Simulation summary

At the LAK on r2SCAN geometries level, an O atom (bonded to 1 In, 1 Ga and 1 Zn; 3.81 Å from the defect) at interstitial H (charge +1; as a hydroxyl; nearest metals Ga at 2.4 Å, In at 2.7 Å, Ga at 2.8 Å, Zn at 2.9 Å and Ga at 2.9 Å) in low-density a-InGaZnO4 (ρ = 5.53 g/cm³) (remark: such values missed their lab check; a learned potential made the glass) shows a quadrupole coupling C_Q of ¹⁷O of -4.35 MHz.